Calculated properties

At the r2SCAN level, a Ga atom (with a share of the trapped electrons; neighbours O at 1.89, 1.90 and 1.94 Å; nearest metal In at 2.66 Å; 1.97 Å from the defect) at an O vacancy holding one H (charge -1; as H on metal; the missing O was bonded to 1 In and 2 Ga; nearest metals Ga at 2.0 Å, Ga at 2.2 Å, In at 2.3 Å, In at 2.8 Å and In at 3.5 Å) in amorphous In-Ga oxide (In:Ga = 1:1) (remark: a learned potential made the glass; metals trap two of the electrons, and in HSE06 such forms are almost never as stable as charge +1; includes a lasting rearrangement of the glass) shows a s-electron gain inside the atomic sphere vs. the same atom with no defect of 0.10.
According to RPBE//rev-vdW-DF2, SiH₄ adsorbed on the Si-terminated NbSi₂(10-12) surface pre-covered by 16.3 F nm⁻² (A = 1.53 nm²) (remark: the same calculation in rev-vdW-DF2 missed its lab check on clean surfaces; the surface itself rearranges; it may split as it lands; an adsorbed state may be short-lived; the layer has a lower arrangement that the search missed; may include a further rebuilding of the surface; it binds differently on the clean surface) has a shift in adsorption energy vs. the clean surface (positive if weaker) of 0.35 eV.
At the RPBE on r2SCAN geometries level, K on Ru's site in amorphous Ru70Ta30 (mean over sites) (remark: the same calculation in r2SCAN missed its lab check; a learned potential made the glass; some hops differ from the host atom's; only 1 site gave a value; sites were chosen for an easy hop of the host's atom) shows a relative activation energy for vacancy hopping vs Ru (barrier difference less binding) of -3.05 eV.
According to HSE06 on r2SCAN geometries, heavily tin-doped AlN (P63mc, 6.25% of the aluminum replaced, 3.0×10²¹ dopant atoms/cm³) (periodically repeated neutral dopants, lattice constants fixed at the undoped r2SCAN values, no SOC) (remark: not checked against measurements) has a mean energy of the majority-spin Sn p level in the conduction band (above the valence band edge) of 6.05 eV, a bottom of the majority-spin Sn p level in the conduction band (above the valence band edge) of 5.66 eV, a top of the majority-spin Sn p level in the conduction band (above the valence band edge) of 6.26 eV, a filling of the majority-spin Sn p level in the conduction band of 0.0 % and a share on Sn of the majority-spin Sn p level in the conduction band of 32 %.
According to r2SCAN with HSE06 band edges, rhenium on the niobium site (Re_{Nb}) in ferroelectric LiNbO₃ (space group R3c) (remark: a charge may not be stable; such peaks were too low in GaN) has a free-to-bound emission peak (radiative hole capture, initial q = +1) of 2.14 eV.
According to r2SCAN ΔSCF on r2SCAN+rVV10 geometries, a C atom (in C6H17HfN3; bonded to 2 H and N, and to N of the surface) of reacted Hf(NMe2)4 (split into C6H17HfN3 (on N and Si), H (on N) and C2H6N (on Si)) on bare (10-10) β-Si₃N₄ (coverage = 0.76/nm2) (remark: its lab check passed, but had no case like this; other products may be lower) has a C 1s core-level binding energy (CLBE, from the surface's pre-adsorption vacuum level, aligned to one measured peak) of 292.34 eV.
At the TASK level, a regular Si-Si bond with added H and OH near the interface of SiO2 on Si0.5Ge0.5(001) strained to Si (1.6 Å deep in Si₀.₅Ge₀.₅, measured from interface 1) (remark: one site in one model; shallow levels aren't counted; a lower structure may be missing; its depth differs with its charge) shows a charge state stable throughout the band gap of Si₀.₅Ge₀.₅ of 0.00 e.
At the rev-vdW-DF2 level, an ordered monolayer of the alcohol C18H38O (R-OH → RO* + ½ H2, R = octadecyl) on bare RuAl(110) (5.32 molecules per nm², 2 per cell) (remark: this kind of calculation missed its lab check; r2SCAN+rVV10's magnetism here may be an artefact; such tilts were far too large) shows a mean chain tilt from the substrate normal of 27.5 °.
According to HSE06 on r2SCAN geometries, an In atom (with a share of the trapped electrons; neighbours O at 2.18, 2.19, 2.23 and 2.56 Å; nearest metal In at 2.95 Å; 1.73 Å from the defect) at an O vacancy with one H 3.5 Å away (charge -1; as H on metal; the missing O was bonded to 2 In and 1 Ga; the metals nearest to the vacant site are In at 1.7 Å, In at 1.8 Å, In at 2.1 Å, In at 3.0 Å and In at 3.6 Å) in amorphous mixed oxide of indium, gallium and zinc in the atomic proportions 4:1:1 (remark: such values missed their lab check, which had only other elements; a learned potential made the glass; it may ionize in a larger cell; metals trap two of the electrons, and in HSE06 such forms are almost never as stable as charge +1) has a ¹¹⁵In quadrupolar coupling constant C_Q of 200 MHz and an electric-field-gradient (EFG) asymmetry η of 0.64.
At the HSE06 level, interstitial Si near the interface of SiO2 on Si(001) (model 3) (4.2 Å into the amorphous SiO2 from interface 1, bonded to 4 O at charge +2, bonded to 3 O + 1 Si at charge 0) (remark: one site in one model; shallow levels aren't counted; the defect moves or rebonds away from this site) shows a stable defect charge at EF − EV = 0, with EV that of Si of 1 e and a charge state of lowest formation energy at the Si conduction band minimum of 0.00 e.
At the r2SCAN level, solute V atoms in CW (space group P-6m2) (rich limits from the elemental reference phases or the onset of spontaneous vacancy formation, neglecting secondary compound phases) (remark: not checked against measurements) shows a W-rich equilibrium activation enthalpy of interstitial diffusion, with its most stable site as the zero of energy of 10.74 eV and a C-rich equilibrium activation enthalpy of interstitial diffusion, with its most stable site as the zero of energy of 11.21 eV.
At the RPBE on r2SCAN geometries level, interstitial iron (Feᵢ) in CNTi₂ (space group I4₁/amd) (alloy with an ordered atomic arrangement) (remark: not checked against measurements) shows a Fe defect formation energy (reference: elemental bulk Fe) of 5.81 eV.
At the r2SCAN+rVV10 level, the band of the antisymmetric Ta-Cl stretch of Cl bonded to Mo and Ta (mixed with the symmetric Mo-Cl stretch of Cl bonded to three Mo; one mode per cell) at the reacting site after the step TaCl5 → TaCl4* + Cl* on bare (110)-oriented Mo (simulation cell of 1.1 nm²) (remark: not checked against measurements; the product may have lower forms) shows a surface-normal component of the infrared intensity per cell of 0.9 km/mol.
According to r2SCAN, the tantalum impurity at a Σ13 (320)/[001] symmetric tilt grain boundary in face-centered cubic copper (on Cu sites, solute coverage 1.45 atoms/nm²) has a minimum Ta–Cu separation of 2.69 angstrom, a net atomic charge of the Ta solute from Bader analysis of 1.23 e and an additional expansion perpendicular to the boundary plane vs. the clean boundary of 0.06 angstrom.
According to r2SCAN+rVV10, an N atom (bonded to 2 C and Si) of intact adsorbed SiH3(NiPr2) on hydroxylated m-ZrO₂(-111) slab with 4.5 bridge-bonded OH per nm² of surface (coverage = 0.75/nm2) (remark: a bond of the surface opens) has a d_min(N–C) of 1.47 angstrom, a longest N-C bond distance of 1.48 angstrom, a length of the N–Si bond of 1.78 angstrom and a height along the surface normal, measured from the adsorbate-free slab's topmost heavy atom of 1.7 angstrom.
At the ωB97M-V/SMD//B3LYP-D4 with 12 explicit outer waters and a learned potential's vibrations level, the aqueous conversion of [Co(CH2N5)(H2O)5]²⁺ (octahedral, quintet, ligand bound by 1 ring N) to [Co(CH3N5)(OH)(H2O)4]²⁺ (octahedral, singlet, ligand bound by 1 ring N, protonated at ring N) (balanced by liquid water; ligand, in any protonation state: 5-aminotetrazolate) (remark: not checked against measurements; unsure by about 10 kJ/mol; a ligand is largely a radical, so the oxidation state is only formal) shows a change in standard Gibbs free energy at 25 °C of 23.0 kJ mol⁻¹.
At the PBEsol level, Co (space group P6₃/mmc) (sheared along [0001] on (11-20), cell otherwise free to relax) shows a modulus of rigidity at low strain of 113 GPa.
According to r2SCAN, an O atom (bonded to 2 In, 1 Ga and 1 Zn; 3.05 Å from the defect) at an O vacancy holding one H (charge +1; as H on metal; the missing O was bonded to 1 In and 2 Ga; nearest metals Ga at 1.7 Å, Ga at 2.1 Å, In at 2.5 Å, Ga at 3.0 Å and Zn at 3.6 Å) in amorphous mixed oxide of indium, gallium and zinc in the atomic proportions 3:2:1 (remark: such values missed their lab check; a learned potential made the glass; the sign means little, as η is near 1) has a ¹⁷O quadrupolar coupling constant C_Q of 1.97 MHz and an electric-field-gradient (EFG) asymmetry η of 0.91.
At the r2SCAN level, an O atom (bonded to 1 Ga and 3 Zn; 3.48 Å from the defect) at interstitial H (charge -1; as a hydroxyl; nearest metals Zn at 2.5 Å, Zn at 2.5 Å, In at 2.7 Å, Ga at 2.7 Å and Zn at 3.2 Å) in amorphous mixed oxide of indium, gallium and zinc in the atomic proportions 2:1:3 (remark: such values missed their lab check; a learned potential made the glass; it may ionize in a larger cell; metals trap two of the electrons, and in HSE06 such forms are almost never as stable as charge +1) shows a ¹⁷O quadrupolar coupling constant C_Q of -1.78 MHz and an electric-field-gradient (EFG) asymmetry η of 0.56.
At the DD-PBE0 level, interstitial O in amorphous In2O3 (at a site where it rests at charge 0 as a peroxide ion, with O bonded to In at 2.16 Å, In at 2.22 Å, and O bonded to In at 2.11 Å, In at 2.33 Å, In at 2.53 Å, Fermi level at the conduction band minimum, against ½O2) (remark: a learned potential made the glass; not checked against measurements, and a related check on crystals missed; a single hole may be bound too weakly; one site in one model) shows an E_form, charge state -1 of 0.18 eV.
According to HSE06 ΔSCF on r2SCAN+rVV10 geometries, a surface Ti atom (bonded to 5 O, and to S of the adsorbate; 0.7 Å below the adsorbate-free surface's top heavy atom) beside intact adsorbed H2S on bare anatase TiO2(101) (coverage 0.86 per nm²) (remark: its lab check passed, but had no case like this; less sure for a transition metal in a compound) has a titanium 2p3/2 core-electron binding energy shift (ΔCEBE) from the same level in the substrate of -0.13 eV.
According to r2SCAN+rVV10, a surface Ta atom (bonded to H and 10 Ta, and to C and Ga of the adsorbate; 0.1 Å above the adsorbate-free surface's top heavy atom) beside reacted GaMe3 (split into CH3Ga (on Ta) and 2 × CH3 (on Ta)) on bare Ta(110) (coverage 0.81 per nm²) (remark: other products may be lower) has a length of the Ta–H bond of 2.14 angstrom, a min. Ta-Ta bond distance of 2.81 angstrom, a maximum Ta–Ta bond length of 3.36 angstrom, an interatomic distance of the Ta-C bond (substrate to adsorbate) of 2.45 angstrom and an interatomic distance of the Ta-Ga bond (substrate to adsorbate) of 2.77 angstrom.
At the r2SCAN+rVV10 level, a free-standing (101) film of 6 cation layers cut from tetragonal (P42/nmc) Hf0.5Zr0.5O2 (indexed on a 3.6 × 3.6 × 5.2 Å cell, Hf and Zr in alternate planes, bare, doped with 1 Ce for Hf per 45 Å² cell, dopants in the middle layers) (remark: not checked against measurements) shows a mean effective coordination number (ECoN) of Ce of 7.8, a mean Ce–ligand bond length of 2.307 angstrom, an avg. Ce partial charge (Bader) of 2.40 e and an average change in host bond vectors far from the dopant sites of 0.06 angstrom.
At the PBEsol level, the band of the bend of OH bonded to two Al (the highest in wavenumber of 4 such; one mode per cell) at the reacting site after the step O-SiMe3* + AlMe3 → O-AlMe2* + SiMe4 (earlier: SiMe3(NMe2) binds at O-H and loses NMe2 as HNMe2) on (0001)-oriented α-Al₂O₃ with a hydroxylated surface (15.3 bridging OH sites/nm²) (simulation cell of 1.4 nm²) (remark: not checked against measurements; the product may have lower forms; rough, from few k-points) shows an absolute IR intensity A per cell (E ∥ surface, both directions summed) of 120 km/mol.